Formula  Space group  System  Method  Remark  Ionization potential [eV]
WSeTe  P-3m1  2D sheet, layer number N = 1  PBE+rVV10L  doubtful  5.32
ordered Hf0.5Zr0.5O2  P21/m  (0 1 0) facet, t_film = 3.6 Å  PBE0@PBE  -  7.65
ordered Ga0.75Al0.25N  P3m1  (11-20) facet, t_film = 8.0 Å  WC  -  5.80
TiPtSi  F-43m  (110) surface, 8.3 Å film  revPBE  -  4.04